[r2SCAN+rVV10] C14H22Cu3O16S2 (P-1): magnetic moment = 0.0 Bohr magnetons per atom
[r2SCAN meta-GGA] Li2PuF6 (P-31m): magnetic moment = 0.4 Bohr magnetons per atom
[r2SCAN+rVV10] BiCu3O2(SeO3)2Cl (Pmmn): magnetic moment = 0.2 Bohr magnetons per atom
[r2SCAN meta-GGA] Ti3Ta (Pmm2): magnetic moment = 0.1 Bohr magnetons per atom
[r2SCAN meta-GGA] Ti3VIr6 (P2_1/m): magnetic moment = 0.0 Bohr magnetons per atom
[r2SCAN+U] YCrSbO6 (P-31c): magnetic moment = 0.2 Bohr magnetons per atom
[r2SCAN+rVV10] GdBiO2I2 (P4mm): magnetic moment = 0.0 Bohr magnetons per atom
[r2SCAN+U] Rb2Ni(SO4)2·6H2O (P21/c): magnetic moment = 0.1 Bohr magnetons per atom
[r2SCAN meta-GGA] Sr2NiPt4Si3 (P-4m2): magnetic moment = 0.0 Bohr magnetons per atom
[r2SCAN meta-GGA] Hf2FeP2 (P6_3/mmc): magnetic moment = 0.0 Bohr magnetons per atom
[r2SCAN meta-GGA] Ti5VAu2 (P-4m2): magnetic moment = 0.0 Bohr magnetons per atom
[r2SCAN meta-GGA] Mg2CoIrAs2 (Ibam): magnetic moment = 0.0 Bohr magnetons per atom